Computed values

Compound	System	Functional	Remark	(0/2−) level's depth below the conduction band minimum [eV]
interstitial O in amorphous InGaZnO4	at a site where it rests at charge 0 as a peroxide ion, with O bonded to Ga at 1.88 Å, Zn at 1.98 Å, and O bonded to Zn at 2.02 Å, In at 2.45 Å	HSE06 (relaxed in HSE06)	a learned potential made the glass; not checked against measurements, and a related check on crystals missed; the RPA puts such levels lower in energy; one site in one model; includes a lasting rearrangement of the glass	1.21